Computed values

triclinic Cu₂C₄N₂H₄IBr [P1] was studied in rVV10 (remark: doubtful), where its orientationally averaged effective hole mass (harmonic average) equals 1.132 m₀.

monoclinic Cu₂HgSiSSe₃ [Cm] was studied in DFT-r2SCAN, where its orientationally averaged effective hole mass (harmonic average) equals 0.267 m₀.

Within rVV10, monoclinic In₄O₄I₃Br [Cm] is found to have an orientationally averaged effective hole mass (harmonic average) of 0.668 m₀.

Within DFT (LDA), tetragonal MgAl₂Se₄ [P-42m] (remark: doubtful) is found to have an orientationally averaged effective hole mass (harmonic average) of 0.836 m₀.

CaMg2SeS2 [Immm] was studied in DFT (LDA), where its orientationally averaged effective hole mass (harmonic average) equals 0.450 m₀.

Ga2SeTe2 [Imm2] was studied in DFT-PBEsol (remark: doubtful), where its orientationally averaged effective hole mass (harmonic average) equals 0.288 m₀.

CsRbNaP [P63mc] was studied in DFT-PBEsol (remark: doubtful), where its orientationally averaged effective hole mass (harmonic average) equals 2.948 m₀.

Within WC, Pb2Sn2HgS5 [Cm] is found to have an orientationally averaged effective hole mass (harmonic average) of 0.313 m₀.

KInW2O8 [P-3m1] was studied in rMS-RPBEl (remark: doubtful), where its orientationally averaged effective hole mass (harmonic average) equals 3.039 m₀.

tetragonal Sn₂GeSi₅ [P-42m] was studied in TPSS (remark: doubtful: the gap is so narrow that the bands may be inverted), where its orientationally averaged effective hole mass (harmonic average) equals 0.145 m₀.

Within r²SCAN+D3(BJ)-ATM, triclinic GaSbSSe₃ [P1] (remark: doubtful) is found to have an orientationally averaged effective hole mass (harmonic average) of 0.525 m₀.

orthorhombic Ba₂Sc₂Ag₂S₄TeSe [Amm2] was studied in r²SCAN+D3(BJ) (remark: doubtful), where its orientationally averaged effective hole mass (harmonic average) equals 0.612 m₀.

monoclinic YAlTe₃ [P2₁/m] was studied in DFT-PBEsol (remark: doubtful), where its orientationally averaged effective hole mass (harmonic average) equals 0.483 m₀.

trigonal magnesium metaphosphate (MgP₂O₆) [P-31m] was studied in DFT (LDA), where its orientationally averaged effective hole mass (harmonic average) equals 2.401 m₀.

orthorhombic ScAgHfS₄ [Imma] was studied in DFT-PBEsol, where its orientationally averaged effective hole mass (harmonic average) equals 0.324 m₀, its G_Hill equals 25.67 GPa, its E_VRH equals 69.62 GPa, its ν (Hill average) equals 0.356 and its longitudinal wave velocity of the polycrystalline aggregate equals 4.719 km s⁻¹.

trigonal HfTiSi₂C₄ [P3m1] was studied in DFT-r2SCAN, where its orientationally averaged effective hole mass (harmonic average) equals 1.597 m₀.